Simulation summary

formula  symmetry  functional  offset of the lowest direct bandgap above the fundamental bandgap (HSE06 hybrid functional with spin–orbit interaction) [eV]  HSE06 band gap reduction due to spin-orbit coupling [eV]
Tl2NbOF5  I4mm, #107  HSE06 with spin-orbit coupling  0.21  0.03